Simulation summary

CuNb2Sb3 (space group P-4m2, No. 115), ε_[001] = -1.5%, uniaxial; MN12-SX; calculated band gap E_g 0.00 eV